First-principles data

| compound | symmetry | system | functional | remark | result |
|---|---|---|---|---|---|
| Sr2Cu3Se2O2 | I4/mmm | - | HSE06 hybrid DFT | doubtful: a missing or small moment may come from starting with too little spin, or none | density of states within about 0.4 eV of the Fermi energy 0.173 states/eV per atom |
| VMoMn4 | F-43m | - | r2SCAN meta-GGA | - | density of states within about 0.4 eV of the Fermi energy 1.319 states/eV per atom |
| VNi2Si3 | P-4m2 | Mo substituting for V, 1 in 4 | r2SCAN meta-GGA | - | density of states within about 0.4 eV of the Fermi energy 0.588 states/eV per atom |
| SrCaAg6 | Pmm2 | - | DFT (PBEsol) | - | density of states within about 0.4 eV of the Fermi energy 0.385 states/eV per atom |
| CrMn3S6 | R-3 | substitutional Pb on the Mn site (site 2 of 2), site fraction 1/9 | r²SCAN+rVV10 | - | density of states within about 0.4 eV of the Fermi energy 0.366 states/eV per atom; spin polarization near EF 82.11 %; total magnetization of the cell 22.37 Bohr magnetons; largest local magnetic moment (spin contribution) 4.234 Bohr magnetons |
| Ta2W2Mo3P7 | P3m1 | - | PBEsol+SOC | - | density of states within about 0.4 eV of the Fermi energy 0.357 states/eV per atom |
| Sc5Ag4Al | P4/mmm | neutral Ag vacancy (14-fold site), 40-atom cell | r²SCAN+D3(BJ) | - | density of states within about 0.4 eV of the Fermi energy 0.810 states/eV per atom |
| SnPt11Al4 | Pm | far pair | DFT (PBEsol) | - | density of states within about 0.4 eV of the Fermi energy 0.240 states/eV per atom |
| La3RuTe2 | I4/mmm | substitutional K on the La site (6-fold site), site fraction 1/15 | DFT (PBEsol) | - | density of states within about 0.4 eV of the Fermi energy 0.494 states/eV per atom |
| Hf4CuZn | P4/mcc | - | r2SCAN meta-GGA | - | density of states within about 0.4 eV of the Fermi energy 1.030 states/eV per atom |
| VPd2Zn | P4/mmm | neutral Zn vacancy, 32-atom supercell | DFT (PBEsol) | - | density of states within about 0.4 eV of the Fermi energy 0.693 states/eV per atom |
| ZnVAlO4 | Imma | neutral vanadium-on-Zn antisite defect, 28-atom supercell | DFT (PBEsol) | - | density of states within about 0.4 eV of the Fermi energy 0.318 states/eV per atom; spin polarization near EF 95.94 %; total magnetization of the cell 11 Bohr magnetons; largest local magnetic moment (spin contribution) 1.745 Bohr magnetons |